Simulation summary

According to rev-vdW-DF2, the reaction Ni(Me-amd)2* + H* → Ni(Me-amd)* + HMe-amd* on Al/Ni-terminated NiAl(110) (HMe-amd: N,N'-dimethylacetamidine, Me-amd: N,N'-dimethylacetamidinate) (remark: this method missed its lab check; the saddle is only one stage's, and another may be higher; DFT didn't follow the whole path) has a ΔE‡ from the separately adsorbed reactants of 1.16 eV.
According to DFT (r2SCAN), interstitial H near the a-Al₂O₃/a-InGa₃Zn₂O₈ interface (6.4 Å into the amorphous InGa3Zn2O8 from interface 1, bonded to 1 O at charge +1, bonded to 2 Zn at charge -1) (remark: one site in one model; one charge is only metastable; the glass itself may hold the carrier; the same calculation in HSE06 missed its lab check) has a +1/-1 trap level above the valence band edge of amorphous InGa₃Zn₂O₈ of 2.55 eV.
At the r²SCAN+rVV10 level, the band of the umbrella of CH3 bonded to N (2 modes per cell) at the reacting site after the step SiMe3(NMe2) → SiMe3* + NMe2* on bare (0001) surface of α-Al₂O₃ (1.4 nm² cell) (remark: not checked against measurements; the product may have lower forms) shows an IR intensity per cell from the dynamic dipole normal to the surface of 0.4 km/mol.
At the r²SCAN-D4//ωB97X-D3(BJ) level, the gas-phase dissociation GeCl3(NHtBu) → GeCl2(NHtBu) + Cl (remark: not checked against measurements) shows a BDE(0 K) of 3.71 eV.
According to r²SCAN + Boltzmann transport with electron-phonon scattering, Cs (space group Im-3m) has an electron-phonon resistivity ρ_e-ph at T = 295 K of 9.32 μΩ·cm and a phonon-limited electron mean free path at 295 K, calculated as ρλ divided by the phonon-limited resistivity of 33.7 nm.
According to ωB97M-V//ωB97X-D3(BJ), the gas-phase dissociation Rh(O)H⁻ → RhO + H⁻ (remark: not checked against measurements; a ground state's spin is unsure) has a D(0 K) of 3.44 eV.
According to r²SCAN+rVV10, an isolated Ti adatom on TiN(111) with F adsorbed at full coverage on the would-be N sites of the next layer (including any reaction with the surface) (remark: this method missed its lab check; it reacts with the surface, and a lower structure may well be missing; an idealized termination) has an adatom binding energy E_b, free-atom reference (positive = bound) of 2.52 eV.
According to r²SCAN+rVV10, a freestanding (-111)-oriented monoclinic HfO₂ (P21/c) thin film with a thickness of 3 cation layers (bare) (remark: the same calculation in HSE06 missed its lab check; the k-mesh can miss a band edge) has an ionisation potential from the bulk valence band maximum averaged over the two faces of 7.27 eV.